Simulation summary

Crystal; Symmetry; Case; Method; Remark; Work function minus that of the bare surface [eV]
Cu (copper); Fm-3m; Cl adatom on the (111) surface, surface: vicinal (332) (unreconstructed), step: B (close-packed, triangular microfacet), terrace width: 11.7 Å, coverage: 1 Cl/7.6 Å of step, site: mid-terrace fcc hollow, coordination: 3 Cu_terrace; PBEsol; converged only to about 0.04 eV; 0.07
Ru; P63/mmc; solute Cu on the (0001) surface, unreconstructed, with the B step (close-packed, with a triangular microfacet), on the vicinal (01-19) surface with terraces 10.5 Å wide on average, between A and B steps in turn, one Cu per 8.1 Å of step, with Cu in place of a top-layer Ru atom in the terrace's middle; PBEsol; converged only to about 0.04 eV; 0.00